N at the coincidence interface of Ir(111) with two sheets of graphene, most stable interstitial site, one solute atom per 0.83 nm², matched at 13:16 surface cells, rotated by 13.9°, graphene strained by -0.5% and -0.5% / r²SCAN+rVV10 (remark: not checked against measurements; an idealized interface, with no sites tried inside the graphene) / impurity segregation energy, bulk Ir interstitial site as zero (negative = exothermic segregation): -3.04 eV
C at the Ir Σ11 (113) symmetric tilt GB with [11̄0] tilt axis (fcc), lowest-energy interstitial site, one solute atom per 0.86 nm² / DFT-r2SCAN (remark: this method missed its lab check) / impurity segregation energy, bulk Ir interstitial site as zero (negative = exothermic segregation): -0.56 eV
hydrogen at the coincidence-lattice interface between the (111) face of Ir and the (001) face of TiN, one solute atom per 1.02 nm², with TiN strained 3.6% and 0.3% to fit a 16:11 surface-cell match at 4.3° rotation / DFT-r2SCAN (remark: not checked against measurements; an idealized interface, with no sites tried inside the TiN) / ΔE_seg for the lowest-energy segregation site, bulk Ir interstitial reference (negative = attractive): -0.80 eV
H at the coherent interface of Ir(111) with Ru(0001), one solute atom per 0.77 nm², matched at 1:1 surface cells, rotated by 0°, Ru strained by 0.5% and 0.5% / RPBE (remark: not checked against measurements; an idealized interface, with no sites tried inside the Ru) / ΔE_seg for the lowest-energy segregation site, bulk Ir interstitial reference (negative = attractive): -0.33 eV
H at the coincidence interface of Ir(111) with Ti(0001), one solute atom per 1.02 nm², matched at 16:13 surface cells, rotated by 13.9°, Ti strained by 2.7% and 2.7% / RPBE (remark: not checked against measurements; an idealized interface, with no sites tried inside the Ti; the interface's composition is only metastable; a lower structure may exist) / ΔE_seg for the lowest-energy segregation site, bulk Ir interstitial reference (negative = attractive): -1.69 eV
Ir(111)/Si-terminated 3C-SiC(111) coincidence interface containing N, one solute atom per 0.77 nm², with SiC strained 1.9% and 1.9% to fit a 4:3 surface-cell match at 30° rotation / DFT-PBEsol (remark: not checked against measurements; an idealized interface, with no sites tried inside the SiC) / ΔE_seg for the lowest-energy segregation site, bulk Ir interstitial reference (negative = attractive): -1.72 eV
interfacial H in the Ir(111)/Ta-TaN(0001) coincidence interface (Ta-terminated TaN, WC structure type), most stable interstitial site, one solute atom per 1.02 nm², matched at 16:13 surface cells, rotated by 13.9°, TaN strained by 2.7% and 2.7% / DFT-r2SCAN (remark: not checked against measurements; an idealized interface, with no sites tried inside the TaN) / impurity segregation energy, bulk Ir interstitial site as zero (negative = exothermic segregation): -1.33 eV
N at the coincidence interface of Ir(111) with N-terminated wurtzite AlN(000-1), most stable interstitial site, one solute atom per 0.77 nm², matched at 4:3 surface cells, rotated by 30°, AlN strained by 1% and 1% / DFT-r2SCAN (remark: not checked against measurements; an idealized interface, with no sites tried inside the AlN) / impurity segregation energy, bulk Ir interstitial site as zero (negative = exothermic segregation): -1.74 eV
N at the coincidence interface of Ir(111) with β-Si3N4(0001), one solute atom per 1.60 nm², matched at 25:3 surface cells, rotated by 30°, Si3N4 strained by 3.2% and 3.2% / RPBE (remark: not checked against measurements; an idealized interface, with no sites tried inside the Si3N4) / ΔE_seg for the lowest-energy segregation site, bulk Ir interstitial reference (negative = attractive): -2.26 eV